{"compound": "BaAuZnIn", "space_group": "R3m", "method": "PET-MAD-S 1.6 (machine-learned potential)", "compression modulus [GPa]": 49}
{"compound": "ordered CdS0.5Se0.5", "space_group": "I-42d", "system": "neutral point defect He_i, 40-atom cell, from the pure elements", "method": "PBEsol+D3(BJ)", "remark": "doubtful: it includes the strain energy of another functional's geometry", "ΔE_f [eV]": 0.40}
{"compound": "TaTiO4 (010)", "space_group": "P2/c", "system": "5.6 Å film", "method": "PBEsol", "vacuum work function [eV]": 3.88}
{"compound": "AgAuPdLa (11-20)", "space_group": "R3m", "system": "4.6 Å film", "method": "PBEsol", "density of electronic states g(E) within roughly 0.2 eV on either side of the Fermi level [states/eV per atom]": 0.453}